- amorphous SiO2 with 4.1 OH per nm², reaction [C4H12NSi]* + Mo(MeCp)(CO)2(NO) → [C4H12NSi]Mo(MeCp)(CO)(NO)* + CO (Mo(MeCp)(CO)2(NO) = dicarbonyl(methylcyclopentadienyl)(nitrosyl)molybdenum) at a full inhibitor layer of bis(dimethylamino)dimethylsilane (bound by SiMe2(NMe2)2 + H* → SiC4H12N* + C2H7N; 2.1 per nm²), less one molecule per cell,, 1.45 nm² cell: r2SCAN+rVV10 (remark: an unconfirmed saddle; one patch of a glass that a learned potential made; the reference layer relaxed to a lower form; the slab has a lower form) Bader charge on the reacting N atom in the transition state -1.45 e, Bader charge on the reacting Mo atom in the transition state 1.55 e, Bader charge on the reacting C atom in the transition state 0.99 e
- W(110), with half a layer of O in threefold hollows (2×1), tetrakis(dimethylamido)hafnium adsorbed on a full inhibitor layer of butanethiol (bound by BuSH → C4H9S* + ½ H2; 5.3 per nm²), 1.70 nm² cell, gas at 10 Pa: transition-state theory on rev-vdW-DF2//r2SCAN+rVV10 (remark: not checked against measurements; with estimated vibrations) log10 of the equilibrium fractional coverage of the molecular (non-dissociated) precursor state at 250 °C, ignoring its reactions -11.2
- bare Ru(10-10), RuO4 adsorbed, 0.92 nm² cell, gas at 10 Pa: transition-state theory on optB88-vdW//r2SCAN+rVV10 (remark: not checked against measurements; a bond of the adsorbed molecule is much longer than in the gas; its electronic state is in doubt; r2SCAN+rVV10's magnetism here may be an artefact) log10 of the equilibrium fractional coverage of the molecular (non-dissociated) precursor state at 250 °C, ignoring its reactions 0.0
- amorphous MoO3 with 4.1 OH per nm² (a model of molybdenum's native oxide), carrying the product of O-H* + Ru(tmm)(CO)3 → O-Ru(CO)3(tmm·H)*, reaction Ru(CO)3(tmm·H)* + H2 → Ru(CO)2(tmm·H)(H2)* + CO, 1.46 nm² cell, gas at 10 Pa: transition-state theory on r2SCAN+rVV10 (remark: not checked against measurements; one patch of a glass that a learned potential made; with estimated vibrations) E_a for desorption of the gaseous product (Arrhenius, 250 °C) 0.21 eV, log10(ν_des / s⁻¹) of the gaseous product at 250 °C 13.7, log10 of the desorption rate constant of the gaseous product in s⁻¹ at 250 °C 11.7
- Cu(100) with 0.5 ML Cl in fourfold hollows, c(2×2), tricarbonyl(trimethylenemethane)ruthenium adsorbed, 1.01 nm² cell, gas at 10 Pa: transition-state theory on rev-vdW-DF2//r2SCAN+rVV10 (remark: not checked against measurements) log10 of the equilibrium fractional coverage of the molecular (non-dissociated) precursor state at 250 °C, ignoring its reactions -10.0
- pristine Ir(111), reaction HfCl4 → HfCl3* + Cl* at a full inhibitor layer of aniline (bound by aniline → aniline*; 1.3 per nm²), 1.59 nm² cell: r2SCAN+rVV10 (remark: not checked against measurements) ΔE_TS (vs. separated reactants) -2.44 eV, E_TS − E_IS, with the adsorbed state as initial state (IS) 0.54 eV, E_TS(inhibited) − E_TS(uninhibited), each at its best site -0.66 eV, ΔE, separated reactants → adsorbed products -2.88 eV
- pristine Mo(110), reaction MoO2Cl2 → MoO2Cl* + Cl* at a full inhibitor layer of CF3C2H4SH (bound by CF3C2H4SH → C3H4SF3* + ½ H2; 5.9 per nm²), 1.54 nm² cell: r2SCAN+rVV10 (remark: not checked against measurements; the inhibitors move aside, over an unknown barrier) ΔE, separated reactants → adsorbed products -2.46 eV
- amorphous HfO2 with 6.7 OH per nm², MoO2Cl2 adsorbed on a full inhibitor layer of bis(dimethylamino)dimethylsilane (bound by SiMe2(NMe2)2 + H* → SiC4H12N* + C2H7N; 1.7 per nm²), less one molecule per cell,, 1.19 nm² cell: r2SCAN+rVV10 (remark: one patch of a glass that a learned potential made) d(Mo_ads–O_surf), shortest 2.06 Å, d(O_ads–Hf_surf), shortest 2.21 Å, elevation of the precursor's Mo above the highest non-hydrogen atom of the undisturbed layer -3.0 Å, sum of the Bader net atomic charges over the adsorbed molecule -0.25 e